First-principles data

Formula  Symmetry  System  Functional  Result
AlB2N3  Imm2  at 5 GPa  r2SCAN  longest distance from B to its first shell of neighbours 1.628 Å; change in volume -1.566 %
B2NP  Pmc2_1  ε_biax = -3.6% in the (100) plane  r2SCAN  longest distance from B to its first shell of neighbours 1.672 Å; strain normal to the (100) plane 1.112 %
Ca2Co2BSi  Immm  ε_biax = -2% in the (100) plane  r2SCAN  longest distance from B to its first shell of neighbours 1.789 Å; strain normal to the (100) plane 1.695 %
B3P2Sb  Imm2  pressurized to 6 GPa  r2SCAN  longest distance from B to its first shell of neighbours 2.180 Å; change in volume -3.789 %
TaRh2B4  Immm  -1.5% uniaxial strain along [001]  r2SCAN  longest distance from B to its first shell of neighbours 1.840 Å; mean transverse strain 0.449 %
In2AlBAs4  Amm2  ε_biax = +1.5% in the (001) plane  r2SCAN  longest distance from B to its first shell of neighbours 2.345 Å; strain normal to the (001) plane -1.445 %
AlB2P2As  Imm2  -  HSE06  longest distance from B to its first shell of neighbours 2.084 Å
orthorhombic OsB2  Pmmn  -  r2SCAN  longest distance from B to its first shell of neighbours 1.902 Å
B4P3Sb  Amm2  -  r2SCAN  longest distance from B to its first shell of neighbours 2.189 Å
CrB4  Immm  ε_biax = +1.6% in the (001) plane  r2SCAN  longest distance from B to its first shell of neighbours 1.891 Å; strain normal to the (001) plane -0.260 %
CoB  Pnma  ε_biax = +1.5% in the (010) plane  r2SCAN  longest distance from B to its first shell of neighbours 2.129 Å; strain normal to the (010) plane -1.323 %
CdB2O4  Cccm  -  r2SCAN  longest distance from B to its first shell of neighbours 1.501 Å
NiB  Cmcm  under uniaxial strain of -3% in the [010] direction  r2SCAN  longest distance from B to its first shell of neighbours 1.773 Å; mean transverse strain 1.015 %
B4P3N  Imm2  ε_biax = +3% in the (010) plane  r²SCAN+rVV10  longest distance from B to its first shell of neighbours 1.865 Å; strain normal to the (010) plane 0.324 %
BaBO3  P1  pressurized to 4.5 GPa  r2SCAN  longest distance from B to its first shell of neighbours 1.425 Å; change in volume -10.56 %
B3As2Sb  Imm2  ε_biax = +2.4% in the (010) plane  r2SCAN  longest distance from B to its first shell of neighbours 2.288 Å; strain normal to the (010) plane -0.586 %
RuB2  Pmmn  ε_biax = +0.5% in the (100) plane  r2SCAN  longest distance from B to its first shell of neighbours 1.886 Å; strain normal to the (100) plane -0.344 %
VCr3B2  Fmm2  -0.8% uniaxial strain along [001]  r2SCAN  longest distance from B to its first shell of neighbours 2.215 Å; mean transverse strain 0.206 %
InAlB2P4  Pmm2  at 2.5 GPa  HSE06  longest distance from B to its first shell of neighbours 2.066 Å; change in volume -2.143 %
Mg2BN2Br  C2/c  pressurized to 4 GPa  r2SCAN  longest distance from B to its first shell of neighbours 1.329 Å; change in volume -5.389 %